Calculated properties

Compound	Space group	System	Theory	Remark	Result
gaseous TeHCl	-	name: chlorohydridotellurium	binary-encounter-Bethe (BEB) theory on G0W0 levels//ωB97X-D3(BJ)	not checked against measurements	incident electron energy at maximum ionization cross section 58 eV
rhodium monosilicide (RhSi)	Pnma, #62	iridium diffusing by the vacancy mechanism, from Ir_Si plus V_Si, ground-state pair has Ir moved to the Rh sublattice, lattice parameters b < a < c	RPBE on r2SCAN geometries	the same calculation in r2SCAN missed its lab check; may not be converged with the cell's size	E_a for diffusion at constant c_v 0.18 eV
bromine transfer to the surface (MoO2Br2* → MoO2Br* + Br*) on tetragonal MoSi2(112) with Si termination and an initial Br adatom density of 6.5 nm⁻²	-	surface cell area 1.24 nm²	harmonic transition-state theory on RPBE//rev-vdW-DF2	the layer has a lower arrangement that the search missed; the surface itself rearranges; no saddle, and the path may rise further; may be too fast, as any rise to the separated fragments isn't counted	common logarithm of the reaction probability per surface collision from the gas phase at 300 °C, layer blocking not included -20.6
amorphous InGaZnO_x (In/Ga/Zn molar ratio 2/3/1)	-	O atom (bonded to 1 In, 2 Ga and 1 Zn; 3.00 Å from the defect) at interstitial H (charge -1; as a hydroxyl; nearest metals Zn at 2.2 Å, In at 2.4 Å, In at 2.6 Å, In at 2.8 Å and Ga at 3.3 Å)	DFT (r2SCAN)	not checked against measurements; a learned potential made the glass; metals trap two of the electrons, and in HSE06 such forms are almost never as stable as charge +1; without the cell's charged background, about 0.2 eV higher per unit of positive charge; with the core hole its sign may differ	initial-state O 1s core-level binding energy shift relative to the O average in the defect-free film -0.27 eV; ΔE_B(O 1s, initial state) with respect to the same site in the defect-free cell 0.05 eV
reaction of WH2Br3 with H2 to form WH3Br2 and HBr in the gas phase	-	-	CCSD(T)//ωB97X-D3(BJ)	the same calculation in ωB97M-V missed its lab check on activation energies; the saddle lies below the separated products; strong spin-orbit coupling is left out; its basis overbinds saddles with such heavy atoms, so the barrier is probably too low	enthalpy of activation at 298 K (doublet pathway, from separated reactants) 99.8 kJ mol⁻¹
clean (111) surface of copper	-	band of the antisymmetric Mo-O stretch of O bonded to Cu and Mo (one mode per cell) at the reacting site after the step MoO2Cl2 → MoO2Cl* + Cl*, cell area 0.9 nm²	DFT (PBEsol)	the product may have lower forms	average length of the stretching bonds 1.736 angstrom
Rh(CO)* → Rh* + CO* on the Rh(100) surface	-	-	RPBE//rev-vdW-DF2	this method puts whole depositions too far uphill	reaction energy with each species adsorbed separately -0.18 eV
monoclinic ZrO2	P21/c	Se on O's site, on the O site with 3 Zr neighbours at a mean 2.09 Å, net spin 0 μB at charge +4 and 1 μB at charge +3, in a metastable form at charge +4	DD-r2SCAN	it has rearranged away from the named sites; one charge is never the lowest (negative U); the host also self-traps holes; such barriers missed their lab check, and real ones can be far lower	classical hole-capture energy barrier from the crossing of the configuration-coordinate curves, initial charge +3 0.02 eV; nonradiative hole capture barrier in the Marcus approximation, charge state +3 before capture 0.04 eV
the reaction SiH4* + F* → SiH3* + HF* on Si-terminated PtSi(011) (axes b < a < c) precovered with 5.1 F per nm²	-	1.58 nm² cell	harmonic transition-state theory on RPBE//rev-vdW-DF2	the barrier may be too high, as the path starts above the reactants' lowest state	log₁₀(k_−1/s⁻¹), reverse step, per site with θ = 1 for each reacting adsorbate, T = 300 °C -2.2
O vacancy with added 2 H near the interface of SiO2 on Si(001) (model 3)	-	d_int = 1.8 Å (in a-SiO2, from interface #1)	HISS	one site in one model; one charge is only metastable; the passivant doesn't stay bonded at the defect; its depth differs with its charge; the same calculation in HSE06 missed its lab check	ε(+2/0) − E_VBM, Si -1.10 eV; ε(+1/0) − E_VBM, Si -2.99 eV
elementary step CH3OH* → CH3* + OH* on Ir(211) at an F precoverage of 12.8 nm⁻²	-	surface cell area 1.09 nm²	harmonic transition-state theory on r2SCAN+rVV10//rev-vdW-DF2	the same calculation in rev-vdW-DF2 missed its lab check on clean surfaces' barriers; the layer rearranges into a higher form than its reference, and a lower one may exist; the barrier may be far too high, as the path may not begin at the reactant's lowest pose	log₁₀(k_−1/s⁻¹), reverse step, per site with θ = 1 for each reacting adsorbate, T = 300 °C -1.0
amorphous In2O3	-	In atom (bonded to 6 O; 2.65 Å from the defect) at an O vacancy (charge +2; the missing O was bonded to 4 In; nearest metals In at 2.2 Å, In at 2.6 Å, In at 2.7 Å, In at 2.8 Å and In at 3.6 Å)	DFT (r2SCAN)	not checked against measurements; a learned potential made the glass; includes a lasting rearrangement of the glass; without the cell's charged background, about 0.2 eV higher per unit of positive charge; with the core hole its sign may differ	initial-state In 1s core-level binding energy shift relative to the In average in the defect-free film 0.19 eV; ΔE_B(In 1s, initial state) with respect to the same site in the defect-free cell 0.40 eV
CH3/Si(111) (1 ML, atop)	-	C atom (in CF2; bonded to 2 F, and to C and Si of the surface) of reacted CF2 (turned into C2H3F2 (with CH3 from the slab, on Si)), coverage = 0.87/nm2	r2SCAN ΔSCF on r2SCAN+rVV10 geometries	not checked against measurements; other products may be lower	C 1s chemical shift referenced to the carbon atom bonded to 2 F in the free CF2 molecule -5.71 eV; initial-state part of BE(C 1s) − BE(1s of C bonded to 2 F in CF2 gas) -1.75 eV; C 1s final-state shift (screening part only) vs. C bonded to 2 F in CF2(g) -3.96 eV
bare Ni(111) slab	-	recoil ejection of Ni from the surface, outward normal recoil of the highest atom, an Ni with 9 Ni-Ni surface bonds, cell area 0.62 nm², 0 K	DFT (r2SCAN)	this method missed its lab check on differences between elements' cohesive energies	energy to remove a neutral Ni atom to infinity without relaxation 5.91 eV
ordered Hf0.5Zr0.5O2	P-1, #2	palladium interstitial, ordered alloy, at the chemical-potential limit that minimizes the defect formation energy, μ_Pd = 0 eV referenced to the element	r2SCAN with HSE06 band edges	a lower state may be missing; an unsure finite-size correction; not checked against measurements	E_form at the VBM (q = +4) -2.34 eV; E_form at the VBM (q = +3) -2.45 eV
elemental tantalum (Ta)	Im-3m, #229	Zr substituting for Ta at a ⟨100⟩ edge dislocation, dislocation with b = ⟨100⟩ lying along ⟨011⟩ in the (011) slip plane, defect–image distance 9.3 Å along the line	DFT (PBEsol)	-	shortest interatomic distance to Zr in the bulk crystal 2.89 angstrom; Löwdin atomic charge on Zr (bulk) -0.04 e